Simulation summary

We ran PBE0-D3(BJ)//ωB97X-D3(BJ) on the gas-phase dissociative electron attachment e⁻ + TiCl3(NEtMe) → TiCl3⁻ + NEtMe (remark: not checked against measurements) and found that its reaction threshold energy from thermochemistry at 0 K is 0.96 eV.

When the gas-phase ion-pair formation e⁻ + InMe3(OH2) → InMe2(OH2)⁺ + CH3⁻ + e⁻ is calculated with PBE0-D3(BJ)//ωB97X-D3(BJ) (remark: not checked against measurements), the reaction threshold energy from thermochemistry at 0 K is 7.90 eV.

We ran PBE0-D3(BJ)//ωB97X-D3(BJ) on electron-impact ion-pair formation of Hf⁺ and H⁻ from gas-phase HfH (remark: not checked against measurements; includes a large, rough spin-orbit shift; an atom's spin-orbit lowering may be too small) and found that its reaction threshold energy from thermochemistry at 0 K is 8.65 eV.

When the gas-phase dissociative ionization e⁻ + HfF(OH)3 → HfF(OH)2⁺ + OH + 2 e⁻ is calculated with PBE0-D3(BJ)//ωB97X-D3(BJ) (remark: not checked against measurements), the reaction threshold energy from thermochemistry at 0 K is 12.43 eV.

When the gas-phase dissociative ionization e⁻ + GaH2(OEt) → GaH2 + OEt⁺ (rearranged) + 2 e⁻ is calculated with r²SCAN-D4//ωB97X-D3(BJ) (remark: not checked against measurements), the reaction threshold energy from thermochemistry at 0 K is 10.22 eV.

When the gas-phase dissociative electron attachment e⁻ + ReF6 → ReF5 + F⁻ is calculated with CCSD(T)//ωB97X-D3(BJ) (remark: not checked against measurements; some of this molecule's thresholds have a large triples correction), the reaction threshold energy from thermochemistry at 0 K is 0.53 eV.

When the gas-phase dissociative electron attachment e⁻ + SnBrI2 → SnI2 + Br⁻ is calculated with r²SCAN-D4//ωB97X-D3(BJ) (remark: not checked against measurements), the reaction threshold energy from thermochemistry at 0 K is -1.54 eV.

When the gas-phase ion-pair formation e⁻ + Si2Me6 → SiMe3⁺ + SiMe3⁻ + e⁻ is calculated with r²SCAN-D4//ωB97X-D3(BJ) (remark: not checked against measurements), the reaction threshold energy from thermochemistry at 0 K is 8.74 eV.

When the gas-phase dissociative electron attachment e⁻ + SiMe2(OH)2 → SiMe(OH)2⁻ + CH3 is calculated with B2GP-PLYP-D3(BJ)//ωB97X-D3(BJ) (remark: not checked against measurements), the reaction threshold energy from thermochemistry at 0 K is 2.99 eV.

We ran PBE0-D3(BJ)//ωB97X-D3(BJ) on the electron-impact fragmentation of GeFI3 gas into the cation GeI3⁺ and the atomic anion F⁻ (remark: not checked against measurements) and found that its reaction threshold energy from thermochemistry at 0 K is 9.00 eV.

When the electron-attachment-induced cleavage of vapor-phase TaO2Br into neutral TaOBr and the atomic oxygen anion is calculated with CCSD(T)//ωB97X-D3(BJ) (remark: not checked against measurements; a ground state's spin is unsure), the reaction threshold energy from thermochemistry at 0 K is 5.65 eV.

We ran CCSD(T)//ωB97X-D3(BJ) on O atom elimination from PbO2 upon gas-phase electron capture to leave the PbO⁻ anion (remark: not checked against measurements; some of this molecule's thresholds have a large triples correction) and found that its reaction threshold energy from thermochemistry at 0 K is 0.94 eV.